DFT results

Task: estimate the r²SCAN molecular dynamics result for the recoil ejection of Mo from the surface of clean Mo(211) surface (one trajectory following a 9.333 eV push of Mo directly away from the surface along its normal, 12 Mo-Mo bonds holding it, 1.05 Å beneath the uppermost atom, 0.97 nm² cell at 0 K).
Answer: outward z-displacement of Mo at time 13.67 fs 0.58 Å, outward z-displacement of Mo at time 25.2 fs 1.02 Å, outward z-displacement of Mo at time 40.13 fs 1.56 Å, outward z-displacement of Mo at time 53.23 fs 2.01 Å, outward z-displacement of Mo at time 70.12 fs 2.54 Å and outward z-displacement of Mo at time 89.11 fs 3.08 Å